{"compound": "Cd2Ge2As3P", "space_group": "C2, #5", "system": "(210) surface", "method": "r2SCAN+rVV10", "E_surf [J/m²]": 0.8}
{"compound": "PbPt6O8", "space_group": "Pm-3", "system": "(111) surface", "method": "DFT-r2SCAN", "E_surf [J/m²]": 1.2}
{"compound": "Tm3S4", "space_group": "Cmmm, #65", "system": "(100) surface", "method": "r2SCAN+rVV10", "E_surf [J/m²]": 0.8}
{"compound": "MoReSi2", "space_group": "P2_1, #4", "system": "(010) surface", "method": "DFT-r2SCAN", "E_surf [J/m²]": 2.5}
{"compound": "BaPbTi2O6", "space_group": "I4mm, #107", "system": "(100) surface", "method": "DFT-r2SCAN", "E_surf [J/m²]": 1.1}
{"compound": "Sr5Pd4S", "space_group": "P-4m2, #115", "system": "(001) surface", "method": "DFT-r2SCAN", "E_surf [J/m²]": 0.4}
{"compound": "KTaSi2O7", "space_group": "P4bm, #100", "system": "(111) surface", "method": "DFT-r2SCAN", "remark": "perhaps lowered by a distortion", "E_surf [J/m²]": 1.5}
{"compound": "LiCuTe", "space_group": "F-43m, #216", "system": "(110) surface", "method": "DFT-r2SCAN", "E_surf [J/m²]": 0.3}